net deposition reaction MoF6 (g) + 4 SiH3N(CH3)2 (g) -> MoSi2 (s) + 2 SiHF3 (g) + 4 HN(CH3)2 (g) + 3 H2 (g) by optB88-vdW//rev-vdW-DF2 (remark: this method missed its lab check, putting depositions too far uphill) → electronic reaction energy -6.43 eV, reaction free energy with each gas at 1 bar (200 °C) -8.42 eV, reaction free energy with each gas at 1 bar (300 °C) -8.87 eV, reaction free energy with each gas at 1 bar (400 °C) -9.32 eV
the reaction Hf(CH3)2Cp2(g) + SiHCl3(g) + 8 H2(g) → HfSi(s) + 9/2 C2H4(g) + 3 CH4(g) + 3 HCl(g) by optB88-vdW//rev-vdW-DF2 (remark: this method missed its lab check, putting depositions too far uphill) → electronic reaction energy 0.50 eV, reaction free energy with each gas at 1 bar (200 °C) 0.34 eV, reaction free energy with each gas at 1 bar (300 °C) 0.11 eV, reaction free energy with each gas at 1 bar (400 °C) -0.10 eV
the reaction WF6(g) + 3 CH3CH(CH3)OH(g) → W(s) + 3 CH3C(CH3)O(g) + 6 HF(g) by rev-vdW-DF2 (remark: this method missed its lab check, putting depositions too far uphill) → electronic reaction energy 4.96 eV, reaction free energy with each gas at 1 bar (200 °C) 0.92 eV, reaction free energy with each gas at 1 bar (300 °C) 0.16 eV, reaction free energy with each gas at 1 bar (400 °C) -0.60 eV
reaction CoCp(CO)2(g) + 2 Si2Cl6(g) + 5/2 H2(g) → CoSi(s) + 3 SiCl4(g) + CH3CH2CH3(g) + C2H2(g) + 2 CO(g) by RPBE//rev-vdW-DF2 (remark: this method missed its lab check, putting depositions too far uphill) → electronic reaction energy -0.21 eV, reaction free energy with each gas at 1 bar (200 °C) -1.14 eV, reaction free energy with each gas at 1 bar (300 °C) -1.38 eV, reaction free energy with each gas at 1 bar (400 °C) -1.61 eV
the reaction NiCp(NO)(g) + 11/2 O2(g) → Ni(s) + 5 CO2(g) + 3/2 H2(g) + NO(g) + H2O(g) by r2SCAN+rVV10//rev-vdW-DF2 (remark: this method missed its lab check, putting depositions too far uphill) → electronic reaction energy -21.63 eV, reaction free energy with each gas at 1 bar (200 °C) -22.87 eV, reaction free energy with each gas at 1 bar (300 °C) -23.09 eV, reaction free energy with each gas at 1 bar (400 °C) -23.33 eV
reaction Ir(C2H4)2(acac)(g) + 14 HCOOH(g) → Ir(s) + 23 CO(g) + 29/2 H2(g) + 7 H2O(g), acac: acetylacetonate by RPBE//rev-vdW-DF2 (remark: this method missed its lab check, putting depositions too far uphill) → electronic reaction energy 20.95 eV, reaction free energy with each gas at 1 bar (200 °C) -3.09 eV, reaction free energy with each gas at 1 bar (300 °C) -7.21 eV, reaction free energy with each gas at 1 bar (400 °C) -11.35 eV
the reaction 1/2 [Cu(iPr-amd)]2(g) + 1/4 O2(g) → Cu(s) + CH3CH(CH3)NC(CH3)NC(CH3)CH3(g) + 1/2 H2O(g), iPr-amd: N,N'-diisopropylacetamidinate by RPBE//rev-vdW-DF2 (remark: this method missed its lab check, putting depositions too far uphill) → electronic reaction energy -0.97 eV, reaction free energy with each gas at 1 bar (200 °C) -1.78 eV, reaction free energy with each gas at 1 bar (300 °C) -1.94 eV, reaction free energy with each gas at 1 bar (400 °C) -2.09 eV
the reaction Pt(acac)2(g) + 19/2 O2(g) → Pt(s) + 6 CO2(g) + 4 CO(g) + 7 H2O(g), acac: acetylacetonate by RPBE//rev-vdW-DF2 (remark: this method missed its lab check, putting depositions too far uphill) → electronic reaction energy -35.63 eV, reaction free energy with each gas at 1 bar (200 °C) -40.34 eV, reaction free energy with each gas at 1 bar (300 °C) -41.29 eV, reaction free energy with each gas at 1 bar (400 °C) -42.23 eV
reaction 4 W(s) + N2H4(g) → 2 W2N(s) + 2 H2(g) by optB88-vdW//rev-vdW-DF2 (remark: not checked against measurements) → electronic reaction energy -1.96 eV, reaction free energy with each gas at 1 bar (200 °C) -2.81 eV, reaction free energy with each gas at 1 bar (300 °C) -2.89 eV, reaction free energy with each gas at 1 bar (400 °C) -2.97 eV
reaction Ru(C2H5)Cp(CO)2(g) + 5/2 HCHO(g) → Ru(s) + 7/2 C2H2(g) + 9/2 CO(g) + 4 H2(g) by RPBE//rev-vdW-DF2 (remark: this method missed its lab check, putting depositions too far uphill) → electronic reaction energy 10.08 eV, reaction free energy with each gas at 1 bar (200 °C) 3.13 eV, reaction free energy with each gas at 1 bar (300 °C) 1.92 eV, reaction free energy with each gas at 1 bar (400 °C) 0.70 eV
reaction Ti(C6H6)2(g) + 2 SiCl4(g) + 7 H2(g) → TiSi2(s) + C6H6(g) + 3 C2H4(g) + 8 HCl(g) by rev-vdW-DF2 (remark: this method missed its lab check, putting depositions too far uphill) → electronic reaction energy 5.05 eV, reaction free energy with each gas at 1 bar (200 °C) 3.35 eV, reaction free energy with each gas at 1 bar (300 °C) 2.91 eV, reaction free energy with each gas at 1 bar (400 °C) 2.48 eV
reaction Rh(hfac)(CO)2(g) + 9/4 N2H4(g) → Rh(s) + CO2(g) + 4 HCN(g) + 2 CO(g) + 1/4 N2(g) + 6 HF(g), hfac: hexafluoroacetylacetonate by r2SCAN+rVV10//rev-vdW-DF2 (remark: this method missed its lab check, putting depositions too far uphill) → electronic reaction energy 3.28 eV, reaction free energy with each gas at 1 bar (200 °C) -4.82 eV, reaction free energy with each gas at 1 bar (300 °C) -6.33 eV, reaction free energy with each gas at 1 bar (400 °C) -7.84 eV
reaction Ni(tmeda)Cl2(g) → Ni(s) + 5/2 C(s) + N2(g) + 7/2 CH4(g) + 2 HCl(g), tmeda: tetramethylethylenediamine by RPBE//rev-vdW-DF2 (remark: this method missed its lab check, putting depositions too far uphill) → electronic reaction energy -2.02 eV, reaction free energy with each gas at 1 bar (200 °C) -6.52 eV, reaction free energy with each gas at 1 bar (300 °C) -7.32 eV, reaction free energy with each gas at 1 bar (400 °C) -8.12 eV
reaction CoCp2(g) + 2 SiH4(g) → CoSi2(s) + 2 CpH(g) + 3 H2(g) by rev-vdW-DF2 (remark: this method missed its lab check, putting depositions too far uphill) → electronic reaction energy -2.17 eV, reaction free energy with each gas at 1 bar (200 °C) -3.16 eV, reaction free energy with each gas at 1 bar (300 °C) -3.38 eV, reaction free energy with each gas at 1 bar (400 °C) -3.59 eV
reaction Zr(CH3O)(MeCp)2(CH3)(g) + 3 Al(CH3)3(g) → ZrAl3(s) + 11/3 cyclo[C(CH2)CHCHCHCH](g) + CO(g) + 25/2 H2(g) by RPBE//rev-vdW-DF2 (remark: this method missed its lab check, putting depositions too far uphill) → electronic reaction energy 11.86 eV, reaction free energy with each gas at 1 bar (200 °C) 2.84 eV, reaction free energy with each gas at 1 bar (300 °C) 1.42 eV, reaction free energy with each gas at 1 bar (400 °C) -0.01 eV
reaction MoCp(CO)2(NO)(g) + 1/12 N2H4(g) → Mo(s) + 5/6 CpH(g) + 17/6 CO(g) + 7/12 N2(g) + 1/6 H2O(g) by rev-vdW-DF2 (remark: this method missed its lab check, putting depositions too far uphill) → electronic reaction energy 1.85 eV, reaction free energy with each gas at 1 bar (200 °C) -0.74 eV, reaction free energy with each gas at 1 bar (300 °C) -1.23 eV, reaction free energy with each gas at 1 bar (400 °C) -1.72 eV
reaction Zr(CH3O)(MeCp)2(CH3)(g) + 2 SiH2Cl2(g) → ZrSi2(s) + MeCpH(g) + cyclo[C(CH2)CHCHCHCH](g) + 1/2 C2H4(g) + HCHO(g) + H2(g) + 4 HCl(g), MeCpH: 1-methylcyclopentadiene by optB88-vdW//rev-vdW-DF2 (remark: this method missed its lab check, putting depositions too far uphill) → electronic reaction energy 7.88 eV, reaction free energy with each gas at 1 bar (200 °C) 3.87 eV, reaction free energy with each gas at 1 bar (300 °C) 3.14 eV, reaction free energy with each gas at 1 bar (400 °C) 2.41 eV
the reaction Al(C2H5)3(g) + 12 Ti(CH3)Cl3(g) → Ti3Al(s) + 9 TiCl4(g) + 9 C2H2(g) + 33/2 H2(g) by RPBE//rev-vdW-DF2 (remark: this method missed its lab check, putting depositions too far uphill) → electronic reaction energy 26.61 eV, reaction free energy with each gas at 1 bar (200 °C) 11.61 eV, reaction free energy with each gas at 1 bar (300 °C) 9.16 eV, reaction free energy with each gas at 1 bar (400 °C) 6.68 eV
reaction 3 MoH2Cp2(g) + 2 Si2Cl6(g) + 12 H2(g) → Mo3Si(s) + 3 SiCl4(g) + 15 C2H4(g) by optB88-vdW//rev-vdW-DF2 (remark: this method missed its lab check, putting depositions too far uphill) → electronic reaction energy -1.75 eV, reaction free energy with each gas at 1 bar (200 °C) -2.88 eV, reaction free energy with each gas at 1 bar (300 °C) -3.50 eV, reaction free energy with each gas at 1 bar (400 °C) -4.06 eV
reaction HfI4(g) + 1/2 H2(g) + NH3(g) → HfN(s) + 4 HI(g) by rev-vdW-DF2 (remark: this method missed its lab check, putting depositions too far uphill) → electronic reaction energy 2.11 eV, reaction free energy with each gas at 1 bar (200 °C) 0.88 eV, reaction free energy with each gas at 1 bar (300 °C) 0.71 eV, reaction free energy with each gas at 1 bar (400 °C) 0.54 eV
reaction ScCp3(g) + 9/2 SiH2I2(g) → ScSi(s) + 7/2 SiI2(g) + 15/2 C2H2(g) + 9/2 H2(g) + 2 I(g) by r2SCAN+rVV10//rev-vdW-DF2 (remark: this method missed its lab check, putting depositions too far uphill) → electronic reaction energy 27.36 eV, reaction free energy with each gas at 1 bar (200 °C) 17.90 eV, reaction free energy with each gas at 1 bar (300 °C) 16.14 eV, reaction free energy with each gas at 1 bar (400 °C) 14.35 eV
the reaction Co(tmeda)Cl2(g) + 4/21 O3(g) → Co(s) + 6/7 tmeda(g) + 2/7 HCN(g) + 4/7 CO(g) + 2 HCl(g), tmeda: tetramethylethylenediamine by r2SCAN+rVV10//rev-vdW-DF2 (remark: this method missed its lab check, putting depositions too far uphill) → electronic reaction energy 1.57 eV, reaction free energy with each gas at 1 bar (200 °C) -0.50 eV, reaction free energy with each gas at 1 bar (300 °C) -0.86 eV, reaction free energy with each gas at 1 bar (400 °C) -1.22 eV
reaction Ta(N(CH3)2)5(g) + (CH3)2NNH2(g) → TaN(s) + 4 HN(CH3)2(g) + 2 CH3NCH2(g) by optB88-vdW//rev-vdW-DF2 (remark: this method missed its lab check, putting depositions too far uphill) → electronic reaction energy 0.31 eV, reaction free energy with each gas at 1 bar (200 °C) -3.05 eV, reaction free energy with each gas at 1 bar (300 °C) -3.70 eV, reaction free energy with each gas at 1 bar (400 °C) -4.34 eV
overall reaction 5 MoCl4(g) + 32 SiHCl3(g) ⟶ Mo5Si3(s) + 29 SiCl4(g) + 16 H2(g) by RPBE//rev-vdW-DF2 (remark: this method missed its lab check, putting depositions too far uphill) → electronic reaction energy -10.87 eV, reaction free energy with each gas at 1 bar (200 °C) -12.02 eV, reaction free energy with each gas at 1 bar (300 °C) -12.15 eV, reaction free energy with each gas at 1 bar (400 °C) -12.28 eV
reaction Cu(hfac)2(g) + 2 Al(CH3CH(CH2)CH3)3(g) → CuAl2(s) + 3/2 CF3CHCHC(CF3)O(g) + 6 CH3C(CH2)CH3(g) + 5/2 CO(g) + H2(g) + 3 HF(g), hfac: hexafluoroacetylacetonate by rev-vdW-DF2 (remark: this method missed its lab check, putting depositions too far uphill) → electronic reaction energy 4.39 eV, reaction free energy with each gas at 1 bar (200 °C) -4.88 eV, reaction free energy with each gas at 1 bar (300 °C) -6.63 eV, reaction free energy with each gas at 1 bar (400 °C) -8.37 eV
reaction 1/2 Pt(s) + PtF6(g) → 3/2 PtF4(s) by r2SCAN+rVV10//rev-vdW-DF2 (remark: this method missed its lab check, putting depositions too far uphill) → electronic reaction energy -2.85 eV, reaction free energy with each gas at 1 bar (200 °C) -1.74 eV, reaction free energy with each gas at 1 bar (300 °C) -1.52 eV, reaction free energy with each gas at 1 bar (400 °C) -1.31 eV
reaction 2 Hf(N(CH3)2)4(g) + SiHCl3(g) → Hf2Si(s) + 8 CH3NCH2(g) + 3 H2(g) + 3 HCl(g) by rev-vdW-DF2 (remark: this method missed its lab check, putting depositions too far uphill) → electronic reaction energy 13.41 eV, reaction free energy with each gas at 1 bar (200 °C) 4.73 eV, reaction free energy with each gas at 1 bar (300 °C) 3.20 eV, reaction free energy with each gas at 1 bar (400 °C) 1.67 eV
gas–solid reaction 5 Ti[CH3CH(CH3)O]4(g) + 3 SiCl4(g) ⟶ Ti5Si3(s) + 20 CH3C(CH3)O(g) + 4 H2(g) + 12 HCl(g) by optB88-vdW//rev-vdW-DF2 (remark: this method missed its lab check, putting depositions too far uphill) → electronic reaction energy 40.72 eV, reaction free energy with each gas at 1 bar (200 °C) 16.06 eV, reaction free energy with each gas at 1 bar (300 °C) 11.64 eV, reaction free energy with each gas at 1 bar (400 °C) 7.24 eV
reaction 4 Cu(s) + Cu(hfac)2(g) → 5 CuF2(s) + 8 C(s) + 2 CO2(g) + 2 HF(g), hfac: hexafluoroacetylacetonate by optB88-vdW//rev-vdW-DF2 (remark: this method missed its lab check, putting depositions too far uphill) → electronic reaction energy -6.79 eV, reaction free energy with each gas at 1 bar (200 °C) -8.75 eV, reaction free energy with each gas at 1 bar (300 °C) -9.11 eV, reaction free energy with each gas at 1 bar (400 °C) -9.46 eV
reaction 8/3 Ti(CH3)Cl3(g) + 8/3 [Al(CH3)2Cl]2(g) → TiAl2(s) + 5/3 TiCl4(g) + 10/3 Al(CH3)Cl2(g) + 10 CH3(g) by RPBE//rev-vdW-DF2 (remark: this method missed its lab check, putting depositions too far uphill) → electronic reaction energy 18.61 eV, reaction free energy with each gas at 1 bar (200 °C) 11.00 eV, reaction free energy with each gas at 1 bar (300 °C) 9.62 eV, reaction free energy with each gas at 1 bar (400 °C) 8.27 eV
the reaction 3 TaSi2(s) + TaH3Cp2(g) → 6 SiC(s) + 4 TaC(s) + 13/2 H2(g) by r2SCAN+rVV10//rev-vdW-DF2 (remark: this method missed its lab check, putting depositions too far uphill) → electronic reaction energy -5.74 eV, reaction free energy with each gas at 1 bar (200 °C) -9.71 eV, reaction free energy with each gas at 1 bar (300 °C) -10.28 eV, reaction free energy with each gas at 1 bar (400 °C) -10.86 eV
gas-to-solid reaction forming one HfSi2(s) from HfF4(g) and 4 SiH2Cl2(g), with 2 SiF2(g) and 8 HCl(g) as by-products by optB88-vdW//rev-vdW-DF2 (remark: this method missed its lab check, putting depositions too far uphill) → electronic reaction energy 9.10 eV, reaction free energy with each gas at 1 bar (200 °C) 5.85 eV, reaction free energy with each gas at 1 bar (300 °C) 5.22 eV, reaction free energy with each gas at 1 bar (400 °C) 4.59 eV